First-principles data

* one C atom on free-standing monolayer 1H-WS$_{2}$ with two S vacancies, one in each face and as close as they can be: RPBE-D3(0) on r²SCAN+rVV10 geometries (remark: barely checked against measurements) adsorption energy at the most favorable site (isolated-atom reference, positive if exothermic) 7.72 eV, deepest-site energy referenced to an adatom on the defect-free sheet -5.82 eV
* cobalt (space group Fm$\bar{3}$m), substitutional-interstitial Ti-C pair (Ti on the Co site), separated by 2.05 Å, 4 host atoms adjacent to both, 5 Co around C, 108-site supercell: r²SCAN (remark: not checked against measurements; r2SCAN overstates cobalt's moment) E$_{b}$ (positive if bound) 0.304 eV
* Mo (space group Im-3m), Ni-C pair (Ni on Mo's site and interstitial C), 108-site supercell, 3.59 Å apart, sharing 2 host neighbours, C beside 6 Mo: RPBE on rescaled r²SCAN geometries (remark: not checked against measurements; the interaction reaches far, so further shells and periodic images may matter) E$_{b}$ (positive if bound) 0.131 eV
* NiSi (space group Pnma), Al-C pair (Al on Si's site and C off-centre on a vacant Ni site), MnP type structure, 96-site supercell: PBEsol on rescaled r²SCAN geometries (remark: not checked against measurements; may include binding to the vacancy beside C; the interaction reaches far, so further shells and periodic images may matter) binding energy of the lowest-energy configuration found (positive = attractive) 0.259 eV
* Ru (space group P63/mmc), Cl-N pair (Cl off-centre on a vacant Ru site and interstitial N), 96-site supercell: RPBE on rescaled r²SCAN geometries (remark: not checked against measurements; may include binding to the vacancy beside Cl; the interaction reaches far, so further shells and periodic images may matter) binding energy of the lowest-energy configuration found (positive = attractive) 0.972 eV
* copper (space group Fm$\bar{3}$m), Co_Cu–F_Cu defect pair, 108-site supercell, r = 4.61 Å, lattice-site spacing 4.37 Å, no neighbours of the host in common: RPBE on rescaled r²SCAN geometries (remark: the same calculation in r2SCAN missed its lab check on indium's pairs in Cu and Ag) E$_{b}$ (positive if bound) 0.017 eV
* one P atom on free-standing monolayer 1H-WSe$_{2}$ with two Se vacancies, one in each face and as close as they can be: rev-vdW-DF2 on r²SCAN+rVV10 geometries (remark: barely checked against measurements) adsorption energy at the most favorable site (isolated-atom reference, positive if exothermic) 4.61 eV, deepest-site energy referenced to an adatom on the defect-free sheet -4.03 eV
* one Pb atom on free-standing monolayer 1H-MoS2 with a 21.8° tilt boundary of pentagons and heptagons, with Mo-Mo bonds: r²SCAN+rVV10 (remark: this method missed its lab check) adsorption energy at the most stable site, relative to the isolated atom (positive = bound) 3.49 eV, saddle-point energy for passing through, measured from the free-atom limit 1.02 eV, relative energy of the deepest site (zero: Pb atom in its bulk) -0.39 eV, ΔE$_{TS}$ for passing through the sheet (ref. bulk Pb) 4.12 eV, energy relative to an adatom on the pristine sheet at its deepest site -2.38 eV, ΔE$_{TS}$ for passing through the sheet (ref. adatom on pristine sheet) 2.13 eV
* single Sb atom on freestanding pristine monolayer ZrS$_{2}$ in the 1T phase: rev-vdW-DF2 on r²SCAN+rVV10 geometries (remark: the same calculation in r2SCAN+rVV10 missed its lab check; may not be converged) adsorption energy at the most stable site, relative to the isolated atom (positive = bound) 0.77 eV
* Rh (space group Fm-3m), Cu-C pair (Cu on Rh's site and interstitial C), 108-site supercell, 3.32 Å apart, sharing 3 host neighbours, C beside 6 Rh: PBEsol on rescaled r²SCAN geometries (remark: not checked against measurements) E$_{b}$ (positive if bound) 0.150 eV
* single O atom on suspended single-layer h-BN containing a double vacancy: r²SCAN+rVV10 (remark: barely checked against measurements) adsorption energy at the most favorable site (isolated-atom reference, positive if exothermic) 9.55 eV, adsorption energy referenced to ½ O$_{2}$, at the deepest site -6.75 eV, deepest-site energy referenced to an adatom on the defect-free sheet -8.01 eV
* copper dialuminide (space group I4/mcm), substitutional-interstitial Mn-O pair (Mn on the Cu site), θ-phase supercell with 96 lattice sites: RPBE on rescaled r²SCAN geometries (remark: not checked against measurements; the functionals find different magnetic states) binding energy of the lowest-energy configuration found (positive = attractive) 0.083 eV
* lone vanadium atom on a free-standing one-layer 1T-TiS$_{2}$ membrane with one missing S atom in the top face: RPBE on r²SCAN+rVV10 geometries (remark: the same calculation in r2SCAN+rVV10 missed its lab check; a lower state that displaces an atom of the sheet isn't counted) adsorption energy at the most stable site, relative to the isolated atom (positive = bound) 3.89 eV, energy relative to an adatom on the pristine sheet at its deepest site 0.53 eV
* single Cd atom on free-standing monolayer 1H-TaS$_{2}$ with one S of the top layer substituted by O: r²SCAN+rVV10 on rev-vdW-DF2 geometries (remark: this method missed its lab check; noisy, as this method makes the sheet falsely magnetic) adsorption energy at the most stable site, relative to the isolated atom (positive = bound) 0.73 eV, saddle-point energy for passing through, measured from the free-atom limit 3.25 eV, energy relative to an adatom on the pristine sheet at its deepest site -0.11 eV, ΔE$_{TS}$ for passing through the sheet (ref. adatom on pristine sheet) 3.87 eV
* Cr on free-standing pristine 1L 1H-WSe$_{2}$ under +4% biaxial strain (tensile): r²SCAN+rVV10 (remark: this method missed its lab check) adsorption energy at the most stable site, relative to the isolated atom (positive = bound) 1.17 eV, relative energy of the deepest site (zero: Cr atom in its bulk) 2.58 eV
* single Pb atom on freestanding 1H-MoSe$_{2}$ monolayer with an Se divacancy formed by removing the top and bottom Se atoms of one column: rev-vdW-DF2 on r²SCAN+rVV10 geometries (remark: the same calculation in r2SCAN+rVV10 missed its lab check) adsorption energy at the most stable site, relative to the isolated atom (positive = bound) 2.98 eV, energy relative to an adatom on the pristine sheet at its deepest site -1.91 eV
* one S atom on free-standing graphene with a trivacancy: r²SCAN+rVV10 (remark: barely checked against measurements) adsorption energy at the most favorable site (isolated-atom reference, positive if exothermic) 6.01 eV, deepest-site energy referenced to an adatom on the defect-free sheet -5.44 eV